amorphous In-Ga-Zn-O (In:Ga:Zn = 3:1:1), O atom (neighbours In at 2.15 Å (which has 6 O), In at 2.15 Å (5 O), In at 2.21 Å (6 O), In at 2.38 Å (4 O); 3.65 Å from the defect) at an O vacancy holding one H (charge 0; as H on metal; the missing O was bonded to 2 In and 2 Zn; nearest metals Zn at 1.9 Å, In at 2.3 Å, In at 2.3 Å, Zn at 2.5 Å and Zn at 3.1 Å)
functional: LAK on r²SCAN geometries
remark: not checked against measurements; a learned potential made the glass; it may ionize in a larger cell; this form is never the stable one in HSE06
isotropic component of the ¹⁷O hyperfine tensor: -48.6 MHz
¹⁷O HFC tensor principal value of least magnitude: -43.3 MHz
oxygen-17 principal hyperfine parameter A of intermediate magnitude: -43.4 MHz
largest-magnitude principal component of the oxygen-17 hyperfine interaction: -59.1 MHz

amorphous In-Ga-Zn oxide (In:Ga:Zn = 2:1:1), O atom (neighbours Ga at 1.83 Å (which has 4 O), In at 2.10 Å (2 O), In at 2.12 Å (6 O); 3.21 Å from the defect) at an O vacancy holding one H (charge 0; as H on metal; the missing O was bonded to 1 In, 1 Ga and 1 Zn; nearest metals Ga at 1.7 Å, Zn at 1.9 Å, In at 2.5 Å, In at 3.7 Å and In at 3.9 Å)
functional: r²SCAN
remark: not checked against measurements; a learned potential made the glass; it may ionize in a larger cell; this form is never the stable one in HSE06
isotropic component of the ¹⁷O hyperfine tensor: -51.5 MHz
¹⁷O HFC tensor principal value of least magnitude: -43.2 MHz
oxygen-17 principal hyperfine parameter A of intermediate magnitude: -43.9 MHz
largest-magnitude principal component of the oxygen-17 hyperfine interaction: -67.4 MHz

amorphous In-Ga-Zn oxide (In:Ga:Zn = 4:2:3), O atom (neighbours In at 2.06 Å (which has 3 O), In at 2.15 Å (6 O), In at 2.18 Å (5 O), In at 2.23 Å (5 O); 4.28 Å from the defect) at an O vacancy holding one H (charge 0; as H on metal; the missing O was bonded to 2 In and 1 Zn; nearest metals Zn at 1.8 Å, In at 1.8 Å, In at 3.3 Å, Ga at 3.5 Å and In at 3.5 Å)
functional: LAK on r²SCAN geometries
remark: not checked against measurements; a learned potential made the glass; it may ionize in a larger cell; this form is never the stable one in HSE06
isotropic component of the ¹⁷O hyperfine tensor: -81.0 MHz
¹⁷O HFC tensor principal value of least magnitude: -69.0 MHz
oxygen-17 principal hyperfine parameter A of intermediate magnitude: -70.0 MHz
largest-magnitude principal component of the oxygen-17 hyperfine interaction: -104 MHz

amorphous Ga2O3, O atom (neighbours Ga at 1.89 Å (which has 4 O), Ga at 1.97 Å (4 O), Ga at 2.02 Å (4 O); 2.01 Å from the defect) at an O vacancy (charge +1; the missing O was bonded to 3 Ga; nearest metals Ga at 1.9 Å, Ga at 2.2 Å, Ga at 3.1 Å, Ga at 3.1 Å and Ga at 3.2 Å)
functional: LAK on r²SCAN geometries
remark: not checked against measurements; a learned potential made the glass; this form is never the stable one in HSE06
isotropic component of the ¹⁷O hyperfine tensor: -109 MHz
¹⁷O HFC tensor principal value of least magnitude: -94.0 MHz
oxygen-17 principal hyperfine parameter A of intermediate magnitude: -95.0 MHz
largest-magnitude principal component of the oxygen-17 hyperfine interaction: -137 MHz

amorphous InGaZnO4 with a low mass density of 5.53 g cm⁻³, O atom (neighbours Zn at 1.88 Å (which has 4 O), In at 2.07 Å (4 O), In at 2.18 Å (5 O); 3.01 Å from the defect) at an O vacancy with one H 2.6 Å away (charge 0; as H on metal; the missing O was bonded to 4 In; the metals nearest to the vacant site are In at 2.1 Å, In at 2.2 Å, In at 2.6 Å, In at 2.7 Å and Ga at 3.6 Å)
functional: HSE06 on r²SCAN geometries
remark: not checked against measurements; a learned potential made the glass; this form is never the stable one in HSE06
isotropic component of the ¹⁷O hyperfine tensor: -26.7 MHz
¹⁷O HFC tensor principal value of least magnitude: -16.0 MHz
oxygen-17 principal hyperfine parameter A of intermediate magnitude: -16.4 MHz
largest-magnitude principal component of the oxygen-17 hyperfine interaction: -47.8 MHz

amorphous In-Zn mixed oxide with a molar In-to-Zn ratio of 2:1, O atom (neighbours In at 2.07 Å (which has 3 O), Zn at 2.20 Å (4 O), In at 2.21 Å (6 O), In at 2.21 Å (6 O); 3.89 Å from the defect) at an O vacancy holding one H (charge 0; as H on metal; the missing O was bonded to 3 In; nearest metals In at 2.1 Å, In at 2.2 Å, In at 2.8 Å, In at 2.9 Å and In at 3.5 Å)
functional: LAK on r²SCAN geometries
remark: not checked against measurements; a learned potential made the glass; the structure isn't a minimum in HSE06; this form is never the stable one in HSE06
isotropic component of the ¹⁷O hyperfine tensor: -47.8 MHz
¹⁷O HFC tensor principal value of least magnitude: -33.0 MHz
oxygen-17 principal hyperfine parameter A of intermediate magnitude: -33.5 MHz
largest-magnitude principal component of the oxygen-17 hyperfine interaction: -76.7 MHz

amorphous In-Ga-Zn-O (In:Ga:Zn = 4:1:1), O atom (neighbours Zn at 1.95 Å (which has 4 O), Zn at 1.99 Å (5 O), Zn at 2.13 Å (4 O), In at 2.14 Å (3 O); 3.32 Å from the defect) at an O vacancy with one H 4.2 Å away (charge 0; as H on metal; the missing O was bonded to 1 In and 2 Ga; the metals nearest to the vacant site are In at 1.9 Å, Zn at 2.0 Å, In at 2.4 Å, In at 2.5 Å and Ga at 3.4 Å)
functional: LAK on r²SCAN geometries
remark: not checked against measurements; a learned potential made the glass; the structure isn't a minimum in HSE06; this form is never the stable one in HSE06
isotropic component of the ¹⁷O hyperfine tensor: -33.2 MHz
¹⁷O HFC tensor principal value of least magnitude: -22.4 MHz
oxygen-17 principal hyperfine parameter A of intermediate magnitude: -22.6 MHz
largest-magnitude principal component of the oxygen-17 hyperfine interaction: -54.5 MHz

amorphous Ga-Zn mixed oxide with a molar Ga-to-Zn ratio of 2:1, O atom (neighbours Ga at 1.86 Å (which has 4 O), Ga at 1.98 Å (5 O), Ga at 2.00 Å (4 O), Ga at 2.14 Å (4 O); 3.1 Å from the defect) at an O vacancy (charge +1; the missing O was bonded to 2 Ga and 1 Zn; nearest metals Ga at 1.7 Å, Zn at 2.3 Å, Ga at 3.1 Å, Ga at 3.3 Å and Ga at 3.4 Å)
functional: LAK on r²SCAN geometries
remark: not checked against measurements; a learned potential made the glass; it may ionize in a larger cell; this form is never the stable one in HSE06
isotropic component of the ¹⁷O hyperfine tensor: -70.1 MHz
¹⁷O HFC tensor principal value of least magnitude: -61.4 MHz
oxygen-17 principal hyperfine parameter A of intermediate magnitude: -61.6 MHz
largest-magnitude principal component of the oxygen-17 hyperfine interaction: -87.2 MHz

amorphous Ga-Zn oxide (Ga:Zn = 5:1), O atom (neighbours Ga at 1.81 Å (which has 3 O), Ga at 1.82 Å (4 O), Zn at 2.05 Å (5 O); 3.06 Å from the defect) at an O vacancy holding one H (charge 0; as H on metal; the missing O was bonded to 2 Ga and 1 Zn; nearest metals Ga at 1.6 Å, Ga at 1.9 Å, Zn at 2.3 Å, Ga at 3.0 Å and Ga at 3.3 Å)
functional: LAK on r²SCAN geometries
remark: not checked against measurements; a learned potential made the glass; this form is never the stable one in HSE06
isotropic component of the ¹⁷O hyperfine tensor: -28.3 MHz
¹⁷O HFC tensor principal value of least magnitude: -16.8 MHz
oxygen-17 principal hyperfine parameter A of intermediate magnitude: -17.1 MHz
largest-magnitude principal component of the oxygen-17 hyperfine interaction: -51.1 MHz

amorphous In-Zn oxide (In:Zn = 1:5), O atom (neighbours Zn at 1.93 Å (which has 3 O), Zn at 2.01 Å (5 O), In at 2.03 Å (4 O); 2.36 Å from the defect) at an O vacancy with one H 3.3 Å away (charge 0; as H on metal; the missing O was bonded to 4 Zn; the metals nearest to the vacant site are In at 1.8 Å, Zn at 2.0 Å, Zn at 2.1 Å, In at 2.5 Å and Zn at 3.4 Å)
functional: LAK on r²SCAN geometries
remark: not checked against measurements; a learned potential made the glass; it may ionize in a larger cell; this form is never the stable one in HSE06
isotropic component of the ¹⁷O hyperfine tensor: -19.0 MHz
¹⁷O HFC tensor principal value of least magnitude: -5.1 MHz
oxygen-17 principal hyperfine parameter A of intermediate magnitude: -5.3 MHz
largest-magnitude principal component of the oxygen-17 hyperfine interaction: -46.5 MHz

amorphous Ga-Zn mixed oxide with a molar Ga-to-Zn ratio of 1:2, O atom (neighbours Ga at 1.93 Å (which has 3 O), Zn at 2.02 Å (4 O), Zn at 2.02 Å (4 O), Zn at 2.04 Å (4 O); 2.87 Å from the defect) at an O vacancy holding one H (charge 0; as H on metal; the missing O was bonded to 2 Ga and 1 Zn; nearest metals Zn at 1.7 Å, Ga at 2.1 Å, Ga at 2.1 Å, Ga at 3.4 Å and Zn at 3.4 Å)
functional: LAK on r²SCAN geometries
remark: not checked against measurements; a learned potential made the glass; it may ionize in a larger cell; this form is never the stable one in HSE06
isotropic component of the ¹⁷O hyperfine tensor: -81.0 MHz
¹⁷O HFC tensor principal value of least magnitude: -70.0 MHz
oxygen-17 principal hyperfine parameter A of intermediate magnitude: -70.0 MHz
largest-magnitude principal component of the oxygen-17 hyperfine interaction: -103 MHz

amorphous In-Ga-Zn-O (In:Ga:Zn = 2:1:2), O atom (neighbours Ga at 1.96 Å (which has 3 O), Ga at 2.06 Å (5 O), In at 2.16 Å (5 O), Zn at 2.16 Å (5 O); 4.1 Å from the defect) at an O vacancy holding one H (charge 0; as H on metal; the missing O was bonded to 2 Ga and 1 Zn; nearest metals Ga at 1.7 Å, Zn at 1.9 Å, Ga at 2.3 Å, Zn at 3.0 Å and In at 3.4 Å)
functional: r²SCAN
remark: not checked against measurements; a learned potential made the glass; it may ionize in a larger cell; this form is never the stable one in HSE06
isotropic component of the ¹⁷O hyperfine tensor: -73.2 MHz
¹⁷O HFC tensor principal value of least magnitude: -63.8 MHz
oxygen-17 principal hyperfine parameter A of intermediate magnitude: -64.4 MHz
largest-magnitude principal component of the oxygen-17 hyperfine interaction: -91.5 MHz

amorphous In-Ga-Zn-O (In:Ga:Zn = 10:1:1), O atom (neighbours Zn at 1.92 Å (which has 4 O), Ga at 1.94 Å (4 O), In at 2.24 Å (4 O), In at 2.28 Å (5 O); 3.47 Å from the defect) at an O vacancy holding one H (charge 0; as H on metal; the missing O was bonded to 2 In and 1 Ga; nearest metals In at 2.1 Å, Ga at 2.2 Å, In at 2.4 Å, Zn at 3.8 Å and In at 3.9 Å)
functional: HSE06 on r²SCAN geometries
remark: not checked against measurements; a learned potential made the glass; it may ionize in a larger cell; this form is never the stable one in HSE06
isotropic component of the ¹⁷O hyperfine tensor: -72.1 MHz
¹⁷O HFC tensor principal value of least magnitude: -58.9 MHz
oxygen-17 principal hyperfine parameter A of intermediate magnitude: -59.2 MHz
largest-magnitude principal component of the oxygen-17 hyperfine interaction: -98.2 MHz

amorphous In-Ga-Zn-O (In:Ga:Zn = 1:2:1), O atom (neighbours Ga at 1.86 Å (which has 3 O), Ga at 1.99 Å (6 O), In at 2.11 Å (6 O), In at 2.57 Å (5 O); 2.87 Å from the defect) at an O vacancy with one H 2.0 Å away (charge 0; as H on metal; the missing O was bonded to 2 Ga and 1 Zn; the metals nearest to the vacant site are Ga at 1.6 Å, Zn at 2.1 Å, Ga at 2.3 Å, Ga at 3.1 Å and Zn at 3.1 Å)
functional: r²SCAN
remark: not checked against measurements; a learned potential made the glass; this form is never the stable one in HSE06
isotropic component of the ¹⁷O hyperfine tensor: -39.2 MHz
¹⁷O HFC tensor principal value of least magnitude: -27.4 MHz
oxygen-17 principal hyperfine parameter A of intermediate magnitude: -27.7 MHz
largest-magnitude principal component of the oxygen-17 hyperfine interaction: -62.6 MHz

amorphous In-Ga mixed oxide with a molar In-to-Ga ratio of 1:2, O atom (neighbours In at 2.04 Å (which has 4 O), In at 2.11 Å (4 O), In at 2.24 Å (6 O); 3.38 Å from the defect) at an O vacancy holding one H (charge 0; as H on metal; the missing O was bonded to 1 In and 2 Ga; nearest metals Ga at 1.8 Å, In at 2.2 Å, Ga at 2.3 Å, Ga at 3.3 Å and Ga at 3.7 Å)
functional: HSE06 on r²SCAN geometries
remark: not checked against measurements; a learned potential made the glass; this form is never the stable one in HSE06
isotropic component of the ¹⁷O hyperfine tensor: -71.0 MHz
¹⁷O HFC tensor principal value of least magnitude: -53.0 MHz
oxygen-17 principal hyperfine parameter A of intermediate magnitude: -53.0 MHz
largest-magnitude principal component of the oxygen-17 hyperfine interaction: -108 MHz

amorphous In-Ga mixed oxide with a molar In-to-Ga ratio of 2:1, O atom (neighbours Ga at 1.87 Å (which has 3 O), In at 2.14 Å (5 O), In at 2.25 Å (5 O), In at 2.33 Å (6 O); 2.59 Å from the defect) at an O vacancy (charge +1; the missing O was bonded to 2 In and 1 Ga; nearest metals Ga at 1.8 Å, In at 2.1 Å, In at 2.3 Å, In at 3.2 Å and Ga at 3.3 Å)
functional: LAK on r²SCAN geometries
remark: not checked against measurements; a learned potential made the glass; the structure isn't a minimum in HSE06; it may ionize in a larger cell; this form is never the stable one in HSE06
isotropic component of the ¹⁷O hyperfine tensor: -68.4 MHz
¹⁷O HFC tensor principal value of least magnitude: -58.4 MHz
oxygen-17 principal hyperfine parameter A of intermediate magnitude: -58.7 MHz
largest-magnitude principal component of the oxygen-17 hyperfine interaction: -88.1 MHz